Simulation summary

Compound; Space group; System; Functional; Remark; Result
Pb5Ge3O8; Cm; -; HSE06; -; "density 7.735 g/cm³; mean distance to the nearest neighbour 2.081 Å; lattice constant a 10.84 Å; lattice constant b 9.126 Å; lattice constant c 7.917 Å; β of the conventional cell 130.8 °"
CoFePtV; Pmmm; -; LDA; doubtful; magnetic moment 0.4 μB per atom
As5Ga; Cc; at 2 GPa; r2SCAN-L; -; calculated band gap 0.0 eV
ClInS; R3m; -; HSE06+D3; -; "density 3.560 g/cm³; mean distance to the nearest neighbour 2.377 Å; lattice constant a 3.938 Å; lattice constant c 19.00 Å; mean distance from the In site to its 4 nearest neighbours 2.451 Å"
Mn3Si2Te6; P-31c; -; MS0; not the ground state; magnetic moment 1.4 μB per atom
Pd6PtGe4; P3m1; -; PBEsol; -; density of states within about 0.4 eV of the Fermi level 0.348 states/eV per atom
MgSe2Sn; P-6m2; -; PBEsol; -; formation energy -0.7 eV per atom
Ti2Co4GaAl; P4/mmm; P4/mmm order with 100% unlike pairs; PBEsol+DMFT; -; "largest lasting moment of a d shell in the paramagnet 0.361 μB; largest instantaneous moment of a d shell 1.581 μB; mass enhancement of the quasiparticles 1.688"